Pb2SbBr [#166]
functional: PET-OMAD-S (machine-learned potential)
stiffness matrix element C44: 25.57 GPa
Poisson's ratio ν_H in the Hill approximation: 0.329
longitudinal wave velocity of the polycrystalline aggregate: 2.809 km s⁻¹
aggregate shear-wave velocity V_S: 1.420 km s⁻¹
Debye temperature Θ_D from the average sound velocity: 148.7 K

Pb3SnO6 [#148], under 6 GPa
functional: PBEsol0
calculated energy band gap: 2.79 eV